{"formula": "MoReSe4", "case": "freestanding sheet", "xc": "optB88-vdW", "work function [eV]": 4.6}
{"formula": "ordered ZnSn0.5Ge0.5O3", "sg": "R3, #146", "case": "pressure: 4 GPa", "xc": "HSE06 hybrid DFT", "calculated minimum direct energy gap [eV]": 3.971}
{"formula": "Al5N6Sc", "sg": "C2/m, #12", "case": "uniaxial strain ∥ [010]: -2%", "xc": "HSE06 hybrid DFT", "calculated minimum direct energy gap [eV]": 4.797}
{"formula": "Ge2Si3Sn", "sg": "P3m1, #156", "case": "uniaxial strain ∥ [1-100]: +2%", "xc": "PET-MAD-S 1.6 (machine-learned potential)", "cell volume per atom [Å³ per atom]": 23}